Simulation summary

amorphous B47N47H6 at 2.280 g/cm³
functional: r2SCAN+rVV10
remark: a learned potential made the glass
Young modulus: 178 GPa
mean coordination number (MCN): 3.10
average bond distance: 1.459 Å
energy of formation from the elements: -0.920 eV atom⁻¹
calculated pressure: 3.5 GPa

non-crystalline C₅₇H₈N₇Si₂₈ (mass density 2.716 g cm⁻³)
functional: r2SCAN+rVV10
remark: a learned potential made the glass
Young modulus: 273 GPa
mean coordination number (MCN): 3.61
average bond distance: 1.744 Å
energy of formation from the elements: 0.197 eV atom⁻¹
calculated pressure: 0.58 GPa

non-crystalline C₃₁H₃₄N₁₅Si₂₀ (mass density 2.507 g cm⁻³)
functional: r2SCAN+rVV10
remark: a learned potential made the glass
Young modulus: 203 GPa
mean coordination number (MCN): 3.67
average bond distance: 1.724 Å
energy of formation from the elements: -0.207 eV atom⁻¹
calculated pressure: 8.3 GPa

non-crystalline B₁₈C₆₀H₅N₁₇ (mass density 2.844 g cm⁻³)
functional: r2SCAN+rVV10
remark: a learned potential made the glass
Young modulus: 443 GPa
mean coordination number (MCN): 3.42
average bond distance: 1.493 Å
energy of formation from the elements: 0.214 eV atom⁻¹
calculated pressure: 16 GPa